Within diffusion Monte Carlo on cohesion (with LDA's fixed nodes), beta-Sr2SiO4 is found to have a cohesive energy by diffusion Monte Carlo of 6.05 eV per atom.
Within diffusion Monte Carlo on cohesion (with LDA's fixed nodes), anhydrite-type NaClO4 is found to have a cohesive energy by diffusion Monte Carlo of 2.79 eV per atom. Experimentally, it has a cohesive energy of 2.818 eV per atom.
beta-Si3N4 (No. 176) was studied in diffusion Monte Carlo on cohesion (with LDA's fixed nodes), where its cohesive energy by diffusion Monte Carlo equals 6.10 eV per atom. Experimentally, Si3N4 (α, P31c) has a cohesive energy of 3993.2 kJ/mol, or 5.9124 eV per atom.
Within diffusion Monte Carlo on cohesion (with LDA's fixed nodes), B3 BeSe is found to have a cohesive energy by diffusion Monte Carlo of 3.98 eV per atom. As measured, it has a cohesive energy of 725 kJ/mol (heats of formation).
triclinic Mg2B2O5 was studied in diffusion Monte Carlo on cohesion (with LDA's fixed nodes), where its cohesive energy by diffusion Monte Carlo equals 6.15 eV per atom.
BaAlF5 (P212121) was studied in diffusion Monte Carlo on cohesion (with LDA's fixed nodes), where its cohesive energy by diffusion Monte Carlo equals 5.56 eV per atom.
rhombohedral BaAl2O(BO3)2 (No. 155) was studied in diffusion Monte Carlo on cohesion (with LDA's fixed nodes), where its cohesive energy by diffusion Monte Carlo equals 6.47 eV per atom.
monoclinic ordered K0.5Na0.5MgSi2O5F (No. 12) was studied in diffusion Monte Carlo on cohesion (with LDA's fixed nodes), where its cohesive energy by diffusion Monte Carlo equals 5.81 eV per atom.
Within diffusion Monte Carlo on cohesion (with LDA's fixed nodes), tetragonal BaAl2Te4 (No. 125) is found to have a cohesive energy by diffusion Monte Carlo of 3.82 eV per atom.
Within diffusion Monte Carlo on cohesion (with LDA's fixed nodes), CaAl2O4 (P21/c) is found to have a cohesive energy by diffusion Monte Carlo of 6.25 eV per atom.
monoclinic KZrS2F (No. 11) was studied in diffusion Monte Carlo on cohesion (with LDA's fixed nodes), where its cohesive energy by diffusion Monte Carlo equals 5.03 eV per atom.
zircon-type ScPO4 (I41/amd) was studied in diffusion Monte Carlo on cohesion (with LDA's fixed nodes), where its cohesive energy by diffusion Monte Carlo equals 6.33 eV per atom.
Within diffusion Monte Carlo on cohesion (with LDA's fixed nodes), trigonal AlSiCN (No. 156) is found to have a cohesive energy by diffusion Monte Carlo of 6.10 eV per atom.
Within diffusion Monte Carlo on cohesion (with LDA's fixed nodes), triclinic Ba3Te4O11 (No. 2) is found to have a cohesive energy by diffusion Monte Carlo of 4.34 eV per atom.
monoclinic NaBaPS4 (No. 11) was studied in diffusion Monte Carlo on cohesion (with LDA's fixed nodes), where its cohesive energy by diffusion Monte Carlo equals 3.87 eV per atom.
trigonal NaAlPH (No. 156) was studied in diffusion Monte Carlo on cohesion (with LDA's fixed nodes), where its cohesive energy by diffusion Monte Carlo equals 3.16 eV per atom.